Simulation summary

With DFT (PBEsol), we obtain for Ge incorporated on the vanadium sublattice in pyrochlore Y2V2O7 (substitution level 1/8) a near-Fermi-level density of states (DOS, window half-width ≈ 0.4 eV) of 0.407 states/eV per atom, a spin polarisation near the Fermi level of 98.00 %, a cell spin magnetic moment of 7 μB and a largest atomic spin magnetic moment of 0.910 μB.
Calculations on V3Sn5Ge (C2) with PET-OMat-S (machine-learned potential) yield a polycrystalline shear wave velocity of 2.558 km/s and an elastic Debye temperature θD of 317.4 K.
Calculations on MoNi5 (Cmmm) with DFT (PBEsol) yield an E_f of -0.1 eV atom⁻¹.
Calculations on Mg4SnTe4Se (Cm) with hybrid DFT (HSE06) yield an E_f of -0.9 eV atom⁻¹.